Compound; Symmetry; Method; Result
barium cuprate (BaCuO2); Cmcm; r²SCAN; "density 5.87 g/cm³; cohesive energy 4.77 eV/atom"
RbNiCl3; P63/mmc; r²SCAN; formation energy -1.58 eV per atom